Computed values

According to MS-B86bl, the (001) face of HfTiN (space group C2/m) (19.4 Å film) has a density of states N(E) averaged over approximately EF ± 0.2 eV of 0.756 states/eV per atom.
According to r²SCAN, the (10-10) surface of YbAuIn (space group P-62m) (13.5 Å film) (remark: doubtful) has a density of states N(E) averaged over approximately EF ± 0.2 eV of 1.592 states/eV per atom.
At the HSE06 level, the (010) surface of LaYPd2In4 (space group Amm2) (11.4 Å film) (remark: doubtful) shows a density of states N(E) averaged over approximately EF ± 0.2 eV of 0.401 states/eV per atom.
According to r²SCAN, Mn3Fe3Ni4 (space group P4/mmm) has a density of states N(E) averaged over approximately EF ± 0.2 eV of 0.730 states/eV per atom, a spin polarisation near the Fermi level of -2.73 % and a largest atomic spin magnetic moment of 3.420 Bohr magnetons.
According to PBEsol, HfNb2CN2 (space group I4mm) has a density of states N(E) averaged over approximately EF ± 0.2 eV of 0.308 states/eV per atom, a Hill-averaged shear modulus GH of 168.9 GPa, a VRH Young's modulus of 426.0 GPa, an elastic tensor component C11 of 549.4 GPa, an elastic tensor component C12 of 279.2 GPa and an elastic tensor component C13 of 123.2 GPa.
At the HSE06 level, the (110) surface of TaAu4 (space group I4/mmm) (6.2 Å film) shows a density of states N(E) averaged over approximately EF ± 0.2 eV of 0.391 states/eV per atom.
According to PBEsol, the (110) face of WPt2Ni2 (space group C2/m) (9.5 Å film) has a density of states N(E) averaged over approximately EF ± 0.2 eV of 0.875 states/eV per atom.
At the r²SCAN level, the (110) face of Co2NiCu2 (space group I4mm) (5.2 Å film) shows a density of states N(E) averaged over approximately EF ± 0.2 eV of 0.876 states/eV per atom, a spin polarisation near the Fermi level of -67.79 % and a largest atomic spin magnetic moment of 2.028 Bohr magnetons.
According to PBEsol, the (110) face of Ir2PtNiAl4 (space group P4mm) (6.2 Å film) has a density of states N(E) averaged over approximately EF ± 0.2 eV of 0.530 states/eV per atom.
According to r²SCAN, the (110) face of full-Heusler NbNi2Sn (10.8 Å film) has a density of states N(E) averaged over approximately EF ± 0.2 eV of 0.531 states/eV per atom.
At the PBEsol level, Ra2LaOsO6 (space group Fm-3m) (remark: not the ground state) shows a density of states N(E) averaged over approximately EF ± 0.2 eV of 0.259 states/eV per atom, a spin polarisation near the Fermi level of 51.74 %, a Hill-averaged shear modulus GH of 57.35 GPa, a VRH Young's modulus of 150.9 GPa, an elastic tensor component C11 of 263.9 GPa and an elastic tensor component C12 of 73.12 GPa.
According to optB88-vdW, a sheet of WSnS2Te2 (space group Cm) (1 layer) has a density of states N(E) averaged over approximately EF ± 0.2 eV of 0.397 states/eV per atom.
According to MS-PBEl, the (010) face of CrPt5 (space group Cmmm) (17.5 Å film) has a density of states N(E) averaged over approximately EF ± 0.2 eV of 1.175 states/eV per atom, a spin polarisation near the Fermi level of 33.19 % and a largest atomic spin magnetic moment of 2.880 Bohr magnetons.
At the HSE06 level, the (0001) face of TiCu3 (space group P63/mmc) (8.3 Å film) shows a density of states N(E) averaged over approximately EF ± 0.2 eV of 0.719 states/eV per atom.
At the r²SCAN level, Zr2Ge (space group I4/mmm) shows a density of states N(E) averaged over approximately EF ± 0.2 eV of 0.573 states/eV per atom.
At the PBEsol level, the (010) face of RhCoCuAl3 (space group Amm2) (4.1 Å film) shows a density of states N(E) averaged over approximately EF ± 0.2 eV of 0.604 states/eV per atom.